DFT results

N_O with added F near the a-Al₂O₃/a-InGaZnO₄ interface, a-InGaZnO₄ side of interface 1, d = 6.5 Å
functional: r2SCAN
remark: one site in one model; the glass itself may hold the carrier; includes a wider rearrangement of the stack; an unsure charge correction; its depth differs with its charge; the same calculation in HSE06 missed its lab check
ε(+6/+4) − E_VBM, a-InGaZnO₄: 0.61 eV
ε(+4/+2) − E_VBM, a-InGaZnO₄: 0.99 eV

aluminum nitride, Zr replacing Al complexed with Zn replacing Al (ZrAl–ZnAl), charge -1, spin 1/2, about Cs symmetry, nucleus: Al with 4 N at 1.84 to 1.90 Å, 3.26 Å from the atom with the most spin, mean of 2 alike
functional: PBEsol on HSE06 geometries
remark: the sign means little, as η is near 1
²⁷Al nuclear quadrupole coupling constant (NQCC): 2.74 MHz

a-HfO₂ on a-In₃GaZn₂O₈, O atom (bonded to 2 In at 2.15 to 2.17 Å and 2 Hf at 2.22 to 2.33 Å; 4.5 Å from the defect's centre; 0.8 Å into the amorphous In3GaZn2O8 from the interface) at an O vacancy (charge +2; 0.1 Å into the amorphous HfO2 from the interface) in a stack
functional: PBEsol ΔSCF on HSE06 geometries
remark: atoms' shifts narrowly missed their lab check; one small model of the interface; includes a wider rearrangement of the stack; atoms move off their sites
O 1s CLS vs. the same atom with the defect absent: 0.20 eV
O 1s core-level shift in the initial-state approximation, with respect to the same atom in the absence of the defect: 0.04 eV
core-hole screening contribution to the O 1s shift with respect to the same atom in the absence of the defect: 0.16 eV

Si(100)-(2×1), with one H on each dimer atom, reaction Si-H* + TaF5 → Si-TaF4* + HF (ligand exchange on a hydrogen-ended surface), 1.18 nm² cell
functional: HSE06-D3(BJ)//r2SCAN+rVV10 with a ωB97M-V cluster correction
remark: not checked against measurements
Ea (from the adsorbed state): 1.90 eV
energy of the activated complex with the isolated reactants taken as zero: 1.24 eV
E(TS) − E(adsorbed products): 0.46 eV
overall barrier Eb (biggest climb from any state to a downstream state, up to and including desorption): 1.90 eV

Li atom occupying an Ta site in amorphous Ta₄N, averaged over the different sites
functional: PBEsol on r2SCAN geometries
remark: not checked against measurements; a learned potential made the glass; only 2 sites gave a value; sites were chosen for an easy hop of the host's atom
E_bind to an adjacent Ta vacancy (> 0 for attraction): -0.23 eV
ΔE‡ for the hop into a neighboring Ta vacancy: 0.28 eV

the aqueous cleavage of the Si-O bond of Si(CH2CH2CF3)(CH3)2-OSiH3 (a cluster model of a silylated oxide or low-k film) by F⁻, 3 further explicit waters, etchant at 1 mol/L, associative path
functional: ωB97M-V/C-PCM//B3LYP-D4
remark: this method missed its lab check
Gibbs free energy of the reactant complex relative to the separated reactants at 25 °C: 46.3 kJ mol⁻¹
Gibbs free energy change at 25 °C from the separated reactants to transition state 1 (Si-F bond-forming step): 81.3 kJ mol⁻¹
Gibbs free energy change for forming the intermediate adduct from the separated reactants at 25 °C: 71.3 kJ mol⁻¹
ΔG_TS2 relative to the free reactants (Si-O breaking, T = 25 °C): 81.3 kJ mol⁻¹
Gibbs free energy of the product complex relative to the separated reactants at 25 °C: 62.7 kJ mol⁻¹

third transition state in the aqueous cleavage of the Si-Si bond of SiH3-SiH3 (a cluster model of silicon) by HF2⁻, 4 further explicit waters, etchant at 1 mol/L, associative path; at this point: 2 H transfers
functional: B3LYP-D4/C-PCM
Si(central)–Si(leaving) bond length: 3.558 Å
imaginary frequency (absolute value): 693 cm^-1

aqueous cleavage of the Si-Si bond of SiH(NH2)2-SiH3 (a cluster model of silicon-rich nitride) by F⁻, explicit solvation by 3 further H2O, 1 mol dm⁻³ etchant, by an associative mechanism
functional: ωB97M-V/C-PCM//B3LYP-D4
remark: this method missed its lab check
Gibbs free energy of the reactant complex relative to the separated reactants at 25 °C: 40.9 kJ mol⁻¹
Gibbs free energy change at 25 °C from the separated reactants to transition state 1 (Si-F bond-forming step): 42.5 kJ mol⁻¹
free-energy difference at 25 °C (first intermediate, an adduct, minus separated reactants): 30.5 kJ mol⁻¹
ΔG_TS2 (Si-Si breaking, T = 25 °C, relative to the free reactants): 51.5 kJ mol⁻¹
relative Gibbs energy ΔG of INT2 (bond cleaved, incoming group bound to the central atom, 25 °C, separated reactants as zero): 29.7 kJ mol⁻¹
ΔG(separated reactants → H-transfer TS3) at 25 °C: 51.4 kJ mol⁻¹

an adatom of Ga on free-standing monolayer 2H-WS2
functional: r2SCAN+rVV10
remark: depends on the cell's size; not checked against measurements
binding energy of the free neutral atom to the sheet (positive if bound): 1.05 eV

hexagonal La2O3 (P-3m1), Ge on La's site next to Si on La's site, charge -1, spin 1/2, about C1 symmetry
functional: HSE06
remark: this charge is never the stable one
sum of Ge atomic spin populations: 0.52 electrons
sum of La atomic spin populations: 0.17 electrons
sum of O atomic spin populations: 0.31 electrons
sum of Si atomic spin populations: 0.00 electrons

*Al(CH₃)₂Cl decomposition to *Al(CH₃)Cl + *CH₃ over the Al-terminated (110) facet of Al₃Ta already covered by 17.9 Ta adatoms per nm², slab cell with a surface area of 1.4 nm²
functional: harmonic transition-state theory on RPBE//rev-vdW-DF2
remark: a bond is so stretched that an adsorbate may be little more than its pieces; an adsorbed state may be short-lived; it may split as it lands; no saddle, as the path falls straight to the products; may be too fast, as any rise to the separated fragments isn't counted; further bonds break past the saddle
log10 of the rate constant of the forward reaction in s⁻¹ at 200 °C: 12.3
log10 of the rate constant of the forward reaction in s⁻¹ at 300 °C: 12.4
log10 of the rate constant of the forward reaction in s⁻¹ at 400 °C: 12.4

amorphous Ga-Zn-O with Ga:Zn = 1:2, Zn atom (bonded to 4 O; 3.60 Å from the defect) at interstitial H (charge +1; as a hydroxyl; nearest metals Ga at 2.2 Å, Ga at 2.4 Å, Zn at 2.5 Å, Zn at 2.7 Å and Zn at 2.9 Å)
functional: r2SCAN
remark: not checked against measurements; a learned potential made the glass; without the cell's charged background, about 0.2 eV higher per unit of positive charge; with the core hole its sign may differ
initial-state ΔBE(Zn 1s) vs. the Zn mean in the defect-free film: 0.21 eV
Zn 1s binding energy shift in the initial-state approximation, relative to the same atom without the defect: 0.15 eV